DFT results

Task: estimate the r2SCAN meta-GGA result for amorphous Si58Ca16Ti15B11 oxide (remark: a learned potential made the glass).
Answer: ε_s 6.50

Q: What does r2SCAN meta-GGA give for amorphous Hf59Al41 oxynitride with 19% N (remark: a learned potential made the glass)?
A: The ε_s is 16.7.

Task: estimate the r2SCAN meta-GGA result for amorphous Ti73Ge18Si9 oxide (remark: a learned potential made the glass).
Answer: ε_s 20.8

Q: What does r2SCAN meta-GGA give for Hf0.58Sr0.42O0.87N0.47 glass (remark: a learned potential made the glass)?
A: The ε_s is 16.1.

Task: estimate the r2SCAN meta-GGA result for amorphous Sn74Zn26 oxide (remark: a learned potential made the glass).
Answer: ε_s 16.0

Q: What does r2SCAN meta-GGA give for Al2O3–SiO2–TiO2 glass (44.9 mol% Al2O3, 30.4 mol% SiO2, 24.6 mol% TiO2) (remark: a learned potential made the glass)?
A: The ε_s is 9.14.

Q: What does r2SCAN meta-GGA give for SiO2–La2O3–ZnO glass (78.9 mol% SiO2, 14.3 mol% La2O3, 6.9 mol% ZnO) (remark: a learned potential made the glass)?
A: The ε_s is 9.05.

Q: What does r2SCAN meta-GGA give for B37H27N28Si8 glass (mass density 1.893 g cm⁻³) (remark: a learned potential made the glass)?
A: The ε_s is 6.13.